DFT results

Calculations on a Ga atom (bonded to 5 O; 3.41 Å from the defect) at an O vacancy holding one H (charge -1; as H on metal; the missing O was bonded to 3 Ga; nearest metals Ga at 1.6 Å, In at 1.8 Å, Ga at 2.1 Å, Ga at 3.1 Å and Ga at 3.4 Å) in indium gallium oxide (amorphous, 1 In per 5 Ga) with LAK on r2SCAN geometries (remark: such values missed their lab check; a learned potential made the glass; metals trap two of the electrons, and in HSE06 such forms are almost never as stable as charge +1) yield a quadrupole coupling C_Q of ⁷¹Ga of 12.5 MHz.
With HSE06 on r2SCAN geometries, we obtain for an O atom (of a hydroxyl; neighbours Ga at 1.93 Å (which has 4 O), Zn at 2.01 Å (5 O), In at 2.30 Å (6 O); H at 0.974 Å; 0.97 Å from the defect) at interstitial H (charge -1; as a hydroxyl; nearest metals Ga at 2.3 Å, Zn at 2.5 Å, In at 2.7 Å, In at 2.8 Å and Zn at 2.8 Å) in amorphous mixed oxide of indium, gallium and zinc in the atomic proportions 2:1:1 (remark: such values missed their lab check; a learned potential made the glass; it may ionize in a larger cell; metals trap two of the electrons, and in HSE06 such forms are almost never as stable as charge +1; includes a lasting rearrangement of the glass) a quadrupole coupling C_Q of ¹⁷O of -6.10 MHz and a field-gradient asymmetry η of 0.57.
With rev-vdW-DF2, we obtain for an ordered monolayer of the aminosilane C16H21NSi (O-H* + R-SiMe2(NMe2) → O-SiMe2R* + HNMe2, R = biphenyl-4-yl) on OH-covered (0001) face of α-Al$_2$O$_3$ bearing 15.3 bridging OH groups per square nanometre (2.56 molecules per nm², 2 per cell) (remark: this kind of calculation missed its lab check) a monolayer thickness (from the uncoated surface's top atom to the molecules', not counting H) of 7.9 Å.
With a collision-limit estimate on CCSD(T)//PBE0-D3(BJ) with Lindemann falloff, we obtain for the gas-phase reaction MoOI2 → MoOI + I (remark: not checked against measurements) a log10 of an upper bound on the rate constant in s⁻¹ (300 °C, in 100 Pa of N2) of -14.3.
Calculations on a monovacancy next to a substitutional carbon atom in elemental silicon (Si) (net spin 0 μB at charge 0 and 1 μB at charge -1) with HSE06 (remark: the spin is unsure; may be a broken-symmetry spin state; such barriers missed their lab check, and real ones can be far lower) yield a Marcus capture barrier (hole capture at charge -1) of 0.53 eV.
Calculations on an O atom (bonded to 1 In, 1 Ga and 1 Zn; 2.88 Å from the defect) at an O vacancy holding one H (charge -1; as H on metal; the missing O was bonded to 1 In, 1 Ga and 1 Zn; nearest metals Ga at 1.7 Å, Zn at 1.9 Å, Zn at 2.9 Å, In at 3.2 Å and In at 3.6 Å) in a-InGaZnO$_4$ at a low density of 5.24 g/cm³ with r2SCAN (remark: such values missed their lab check; a learned potential made the glass; it may ionize in a larger cell; metals trap two of the electrons, and in HSE06 such forms are almost never as stable as charge +1) yield a quadrupole coupling C_Q of ¹⁷O of 5.17 MHz and a field-gradient asymmetry η of 0.29.
Calculations on an O vacancy holding one H (charge -1; with two electrons trapped on metals) in amorphous mixed oxide of indium, gallium and zinc in the atomic proportions 1:1:2 with r2SCAN (remark: not checked against measurements; a learned potential made the glass; without the cell's charged background, about 0.2 eV higher per unit of positive charge; with the core hole its sign may differ; most sites may ionize in a larger cell; most sites include a lasting rearrangement of the glass; most sites are probably less stable than at charge +1) yield an initial-state O 1s binding-energy shift (averaged over the O within 4 Å of the defect, relative to the same atoms without it, mean over 13 sites) of -0.02 eV, an initial-state O 1s binding-energy shift (averaged over the O within 4 Å of the defect, relative to the same atoms without it, lowest of 13 sites) of -0.19 eV and an initial-state O 1s binding-energy shift (averaged over the O within 4 Å of the defect, relative to the same atoms without it, highest of 13 sites) of 0.18 eV.
With rev-vdW-DF2, we obtain for cyclo[CH(SiI2)CHCHCHCH] adsorbed on Si-terminated IrSi(011) (axes b < a < c) (remark: this method missed its lab check; some starts fell apart, so it may be short-lived) a formation energy (against HI(g), SiH4(g), CH4(g) and H2(g)) of 1.10 eV.
Calculations on Ni substituting for one Al atom at a depth of 5.5 Å in Al-terminated γ-TiAl(110) (indices of the four-atom cell) with r2SCAN+rVV10 on rescaled rev-vdW-DF2 geometries (remark: the same calculation in rev-vdW-DF2 missed its lab check on pure metals; the slab may have a lower magnetic state) yield a substitution energy (Ni taken from ferromagnetic solid Ni, Al returned to solid Al) of 0.59 eV.
With LAK on r2SCAN geometries, we obtain for a Ga atom (with a share of the trapped electrons; neighbours O at 1.84, 1.93 and 1.95 Å; nearest metal Zn at 2.34 Å; 1.53 Å from the defect) at an O vacancy (charge 0; the missing O was bonded to 1 Ga and 2 Zn; nearest metals Ga at 1.5 Å, Zn at 1.6 Å, Zn at 2.6 Å, Ga at 2.9 Å and Zn at 3.7 Å) in amorphous In-Ga-Zn oxide (In:Ga:Zn = 1:3:6) (remark: such values missed their lab check; a learned potential made the glass; includes a lasting rearrangement of the glass) a quadrupole coupling C_Q of ⁷¹Ga of -32.0 MHz and a field-gradient asymmetry η of 0.21.
With RPBE on rescaled r2SCAN geometries, we obtain for an unsupported (110) film with a thickness of 0.63 nm, made of rhodium aluminide (RhAl) (space group Pm$\bar{3}$m) (3 atomic layers, with 8 Cl atoms/nm² adsorbed in an ordered layer on the top face) (remark: this method missed its lab check on elements' work functions) a work function (mean of the top and bottom faces) of 4.84 eV.
Calculations on the reaction Ti(N(CH3)2)Cl2* → TiCl2* + N(CH3)2* on N/Ti-terminated TiN(100) with harmonic transition-state theory on r2SCAN+rVV10//rev-vdW-DF2 (remark: the same calculation in rev-vdW-DF2 missed its lab check on barriers) yield a log10 of the forward rate constant in s⁻¹ (200 °C) of -4.2, a log10 of the forward rate constant in s⁻¹ (300 °C) of -1.2, a log10 of the forward rate constant in s⁻¹ (400 °C) of 0.9 and a log10 of the backward rate constant in s⁻¹ (300 °C, per site at unit coverages) of 5.5.
With scalar-relativistic r2SCAN, we obtain for an isolated pair of neutral Ar and Se atoms (lowest electronic state found, the interaction energy over the bare nuclei's repulsion) (remark: not checked against measurements) a screening function (3 Å apart) of 3.22e-05 and a screening function (3.25 Å apart) of 7.96e-06.
Calculations on a lead dopant on an aluminum site in aluminium nitride (AlN) (charge +1, no free-carrier scattering, 1e20 defects/cm³, averaged over directions) with r2SCAN + T-matrix and Boltzmann transport (remark: this method missed its lab check on dopants that give free carriers; the defect's scattering is probably a little low) yield a reduction of the lattice thermal conductivity at 300 K of 66 % and an added thermal resistivity at 300 K of 5.7 m K/kW.
With PBEsol on rescaled r2SCAN geometries, we obtain for an extra H atom in amorphous Cu50Zr50 (in one cell, at the most stable site, with nearby atoms Zr 2.02, Zr 2.05, Zr 2.07, Zr 2.08 Å away, without zero-point energy) (remark: the same calculation in r2SCAN missed its lab check on diffusion barriers; a learned potential made the glass) a solution energy at the most stable site (per atom, from H2 gas) of -0.97 eV.
Calculations on aluminum-terminated P63/mmc Al$_3$Ir(0001) with an atomically flat, uncontaminated surface (cut with its top layer 1.32 Å above the next (Al/Ir) layer, primitive surface cell) with PBEsol + SOC + Boltzmann transport (remark: the same calculation in r2SCAN missed its lab check on pure metals) yield a diffuseness 1 - p of electron scattering (share of drift momentum lost, 0 if specular) of 0.007, an added resistivity times thickness per surface of a thick film of 0.45 μΩ cm nm, a diffuseness 1 - p of electron scattering (share of drift momentum lost, 0 if specular) (before relaxation) of 0.008 and an added resistivity times thickness per surface of a thick film (if it were fully diffuse) of 69.08 μΩ cm nm.
Calculations on intact adsorbed pyridine on (101) face of alpha-cristobalite (SiO$_2$) bearing 4.9 fluorine atoms per square nanometer (coverage 0.61 per nm²) with r2SCAN on r2SCAN+rVV10 geometries yield a shift of the vacuum level by the adsorbate (relative to the adsorbate-free surface) of -1.09 eV.
Calculations on wz-GaN with Sc on 16.7% of all cation sites, ordered into alternate cation layers along c (stress-free, Ga40Sc8N48 cell, single domain) with r2SCAN+rVV10 (remark: not checked against measurements) yield an elastic constant C11 of 320 GPa, an elastic constant C12 of 137 GPa, an elastic constant C13 of 114 GPa, an elastic constant C33 of 322 GPa and an elastic constant C44 of 81 GPa.
Calculations on Zn at the fcc Cu Σ9 (221)[1$\bar{1}$0] symmetric tilt GB (substituting for Cu 2.2 Å from the boundary plane, one solute atom per 0.77 nm²) with r2SCAN (remark: this method missed its lab check) yield a segregation energy from a substitutional site in bulk Cu (negative if bound) of -0.02 eV.
Calculations on an iron dopant on a silicon site in beta-trisilicon tetranitride (space group P6$_3$/m) (charge -2, spin 2, about Cs symmetry, nucleus: Si with 4 N at 1.65 to 1.75 Å, 2.99 Å from the atom with the most spin) with HSE06 (remark: the isotropic part lacks core polarization) yield an isotropic ²⁹Si hyperfine coupling a of -0.40 MHz and an axial ²⁹Si hyperfine coupling b (A∥ = a + 2b) of -0.55 MHz.
Calculations on a Ge dangling bond (backed by two O and one Ge) near the interface of GeO2 on Ge(001) (model 2) (1.1 Å into the amorphous GeO2 from interface 1, total charge +1, reaction: Ge-H + H on an anion → bare Ge + H2) with HSE06 + transition-state theory with a kT/h prefactor (remark: one path at one site in one model; the bonds that change differ from those named; not checked against measurements) yield a log10 of the zero-point-corrected forward rate per second (at 125 °C) of -4.8, a log10 of the zero-point-corrected forward rate per second (at 400 °C) of 2.7, a log10 of the zero-point-corrected reverse rate per second (at 125 °C) of 5.6 and a log10 of the zero-point-corrected reverse rate per second (at 400 °C) of 8.8.
Calculations on an O atom (bonded to 3 In; 3.86 Å from the defect) at an O vacancy (charge 0; the missing O was bonded to 3 In; nearest metals In at 1.9 Å, In at 2.4 Å, In at 3.1 Å, In at 3.7 Å and In at 3.8 Å) in amorphous In2O3 with r2SCAN (remark: such values missed their lab check; a learned potential made the glass; the structure isn't a minimum in HSE06; it may ionize in a larger cell; includes a lasting rearrangement of the glass) yield a quadrupole coupling C_Q of ¹⁷O of 3.83 MHz and a field-gradient asymmetry η of 0.34.
With harmonic transition-state theory on r2SCAN+rVV10//rev-vdW-DF2, we obtain for the elementary step N$_2$H$_4$* → 2NH$_2$* on the W(110) surface (remark: the same calculation in rev-vdW-DF2 missed its lab check on barriers) a log10 of the forward rate constant in s⁻¹ (200 °C) of 10.2, a log10 of the forward rate constant in s⁻¹ (300 °C) of 10.8, a log10 of the forward rate constant in s⁻¹ (400 °C) of 11.2, a log10 of the backward rate constant in s⁻¹ (300 °C, per site at unit coverages) of -15.3 and a log10 of the reaction probability per collision from the gas (300 °C) of 0.0.
With rev-vdW-DF2, we obtain for the surface reaction Mo(CO)₆(ads) + O(ads) → Mo(CO)₅(ads) + CO₂(ads) on Mo(110) bearing 9.1 preadsorbed O per nm² (1.75 nm² cell) (remark: this method missed its lab check on clean surfaces' barriers; the barrier may be too high, as the path starts above the reactants' lowest state; the saddle has no imaginary mode on a rigid slab) an activation barrier from the separately adsorbed reactants of 2.39 eV.